When Mo(CO)₃/Mo(110) is calculated with rev-vdW-DF2, the net Bader charge on the adsorbate is -2.53 e, the work function change on adsorption (one adsorbate per 1.12 nm²) is 0.06 eV and the highest harmonic wavenumber of the adsorbate is 1316 cm-1.